Simulation summary

Within LDA, D019 MoCo3 (P63/mmc) is found to have a density of states within about 0.2 eV of the Fermi level of 1.034 states/eV per atom, a spin polarisation near the Fermi level of 0.05 % and a largest spin moment on one atom of 0.162 μB.
Within PBE, Cu2TeSe (P-6m2) is found to have a density of states within about 0.2 eV of the Fermi level of 0.571 states/eV per atom.
A (10-10) surface slab of NaHg2 (about 14 Å thick, with Ag for the outermost Hg) was studied in PBEsol (remark: doubtful), where its density of states within about 0.2 eV of the Fermi level equals 0.395 states/eV per atom.
Within r2SCAN, the (100) surface of LaRu2As2 (I4/mmm) (4.2 Å film) is found to have a density of states within about 0.2 eV of the Fermi level of 0.801 states/eV per atom.
Within optB88-vdW, an isolated sheet of MoVS4 (Pmma) (2 layers) is found to have a density of states within about 0.2 eV of the Fermi level of 0.558 states/eV per atom.
An isolated sheet of 2H-TaS2 (1 layer) was studied in LDA, where its density of states within about 0.2 eV of the Fermi level equals 0.753 states/eV per atom.
Within LDA, a (111) surface slab of HfIr3 (about 9 Å thick, with Ta for the outermost Hf) is found to have a density of states within about 0.2 eV of the Fermi level of 1.027 states/eV per atom.
the fcc Ag (111) surface (18.7 Å film) was studied in PBE, where its density of states within about 0.2 eV of the Fermi level equals 0.276 states/eV per atom.
Within LDA, the B20 MnSi (001) surface (9.0 Å film) is found to have a density of states within about 0.2 eV of the Fermi level of 0.733 states/eV per atom, a spin polarisation near the Fermi level of -25.16 % and a largest spin moment on one atom of 2.534 μB.
ThPd (Pnma) was studied in rVV10, where its density of states within about 0.2 eV of the Fermi level equals 0.895 states/eV per atom.
Within rev-vdW-DF2, MoReS2Se2 (Cm) is found to have a density of states within about 0.2 eV of the Fermi level of 0.423 states/eV per atom.
Within LDA, Fe2CoNi (P4/mmm) is found to have a density of states within about 0.2 eV of the Fermi level of 1.232 states/eV per atom, a mean Fermi velocity of 2.307 10⁵ m/s, a spin polarisation near the Fermi level of -68.07 % and a largest spin moment on one atom of 2.524 μB.
The (001) surface of low-temperature covellite (CuS) (21.9 Å film) was studied in PBE, where its density of states within about 0.2 eV of the Fermi level equals 0.254 states/eV per atom.
the TiNbRu2 (110) surface (P4/mmm) (6.5 Å film) was studied in PBEsol, where its density of states within about 0.2 eV of the Fermi level equals 0.791 states/eV per atom.
Within WC, Ru2PtNi (P4mm) is found to have a density of states within about 0.2 eV of the Fermi level of 1.247 states/eV per atom and a mean Fermi velocity of 3.680 10⁵ m/s.
Within PBE, AuPb2Sn2 (Aea2) is found to have a density of states within about 0.2 eV of the Fermi level of 0.495 states/eV per atom.